First-principles data

bare W(110) versus amorphous SiO2 with 4.1 OH per nm², initial uptake of tetrakis(dimethylamido)zirconium after the inhibitor bis(dimethylamino)dimethylsilane (100 Pa; a layer with a one-molecule gap in each cell wherever it stays), precursor at 10 Pa | transition-state theory on rev-vdW-DF2//r2SCAN+rVV10 (no better than guessing on published processes) (remark: this method missed its lab check on sticking probabilities; first steps on ideal surfaces, not a film's selectivity; one patch of a glass that a learned potential made; the slab has a lower form; this approach missed its lab check on selectivity; uptake on SiO2 may be too high; uptake on W(110) may be too high) | base-10 logarithm of the uptake rate on W(110) relative to SiO₂ at 150 °C 0.0 | base-10 logarithm of the uptake rate on W(110) relative to SiO₂ at 250 °C 0.0